[DFT-r2SCAN] tetragonal IrTaO4 (I4_1md), neutral Ir-site vacancy, iridium-rich environment: formation energy = 0.18 eV
[DFT-r2SCAN] tetragonal MgRuSn4 (I4/mcm), neutral Mg-site vacancy, magnesium-rich environment: formation energy = 0.23 eV
[r²SCAN+rVV10] rhombohedral HgSbAs (R3m), neutral Hg-site vacancy, mercury-rich environment: formation energy = 0.08 eV
[DFT-r2SCAN] orthorhombic CuAsSe (Pbcn), neutral Cu-site vacancy, 8d (0.17, 0.48, 0.31), Cu-rich chemical potentials: formation energy = -0.11 eV
[DFT-r2SCAN] TiTaN2 (P4/mmm), neutral Ta vacancy, Ta-rich (remark: Another defect let the crystal relax to a form that is 3 meV per atom lower, so the crystal may be unstable, though in a metal so small a gain may come from the sampling of k-points): formation energy = -0.40 eV
[DFT-r2SCAN] α-Ti, neutral vacancy, titanium-rich environment: formation energy = 2.32 eV; vs lab value: Ti (P63/mmc): vacancy formation energy 1.27 eV
[DFT-r2SCAN] hexagonal Zr5Sn4 (P6_3/mcm), neutral Zr-site vacancy, 6g (0.28, 0, 0.25), zirconium-rich growth: formation energy = 2.41 eV
[DFT-r2SCAN] monoclinic Ca2Ti3O8 (C2/m), neutral Ti-site vacancy, Wyckoff site 4h, x = 0, y = 0.27, z = 0.5, titanium-rich growth: formation energy = 13.28 eV
[r²SCAN+rVV10] monoclinic K3BS3 (P2_1/c), neutral B-site vacancy, boron-rich environment: formation energy = 3.13 eV
[DFT-r2SCAN] monoclinic In6S7 (P2_1/m), neutral S-site vacancy, Wyckoff 2e, x = 0.75, y = 0.25, z = 0.32, sulfur-rich growth conditions: formation energy = 2.09 eV
[DFT-r2SCAN] tetragonal SrPd2P2 (I4/mmm), neutral P-site vacancy, phosphorus-rich environment: formation energy = 1.82 eV
[DFT-r2SCAN] orthorhombic LaPdIn2 (Cmcm), neutral Pd-site vacancy, palladium-rich environment: formation energy = 1.98 eV
[DFT-r2SCAN] tetragonal YSi3 (I4/mmm), neutral Si-site vacancy, Si-rich growth, Wyckoff site 16m at (0.19, 0.19, 0.39): formation energy = 0.14 eV
[DFT-r2SCAN] cubic AlTi3N4 (Pm-3m), neutral Al-site vacancy, aluminum-rich environment: formation energy = -1.24 eV
[DFT-r2SCAN] cubic Nb3Al2C (P4_132), neutral C-site vacancy, carbon-rich environment: formation energy = 2.00 eV
[DFT-r2SCAN] zinc-blende BeSe (F-43m), neutral Be-site vacancy, beryllium-rich environment: formation energy = 4.02 eV